Simulation summary

Formula, Symmetry, System, Theory, Remark, Result
HfPt4Se9Te, P3m1, "neutral Se vacancy (site 6 of 9), 45-atom cell", r2SCAN+D3(BJ), -, "avg. 1NN radial relaxation around the defect (+ outward, − inward) 0.014 Å; maximum displacement of a host atom from its unrelaxed position 0.137 Å"
GdSeO3Cl(010) surface, "Pnma, No. 62", t_film = 10.5 Å, HISS, doubtful: it includes the strain energy of another functional's geometry, surface formation energy 0.42 J m⁻²
MnNi3Ga2, P-3m1, -, DFT-LDA, -, density of states within about 0.2 eV of the Fermi energy 0.607 states/eV per atom; spin polarisation of the electronic states near the Fermi level -26.39 %; maximum local spin moment 3.185 Bohr magnetons
ZrS2I2, "P-1, No. 2", "2D sheet, 2-layer slab", r2SCAN+D3(BJ)-ATM, -, electron affinity 4.58 eV
Y4CoGa3, "Pmm2, No. 25", "Co_Ga (q = 0) (site 2 of 3), 32-atom supercell", hybrid DFT (HSE06), -, density of states within about 0.4 eV of the Fermi energy 0.734 states/eV per atom
ordered SnS1.5Se0.5, "P3m1, No. 156", "Al_Sn (next to 6 S), on 1 of 8 sublattice sites", hybrid DFT (HSE06), -, theoretical largest E_g near the Fermi energy 1.043 eV; theoretical energy gap between occupied and unoccupied states 0.000 eV; net magnetic moment of the simulation cell (spin only) 0.973 Bohr magnetons; maximum local spin moment 0.076 Bohr magnetons
WRu3Ge4, "R3, No. 146", -, r2SCAN+SOC, -, density of states within about 0.4 eV of the Fermi energy 0.574 states/eV per atom
TiSiO4, "F-43m, No. 216", "Li_i (q = 0), 24-atom supercell, referenced to the pure elements", DFT (PBEsol), -, defect formation enthalpy ΔH_f 1.11 eV
W3B2, "P4/mbm, No. 127", -, hybrid DFT (HSE06), -, theoretical electronic band gap 0.00 eV
Na2UO4(100) surface, "Pbam, No. 55", t_film = 8.5 Å, hybrid DFT (HSE06), -, theoretical electronic band gap 3.59 eV
Ba3SiS5, "P-43m, No. 215", -, DFT (r2SCAN), -, E_form -1.91 eV atom⁻¹
NbSnS2Se2, "P-3m1, No. 164", "vanadium replacing tin, on 1 of 4 sublattice sites", optB88-vdW, -, density of states within about 0.4 eV of the Fermi energy 0.465 states/eV per atom; maximum local spin moment 1.486 Bohr magnetons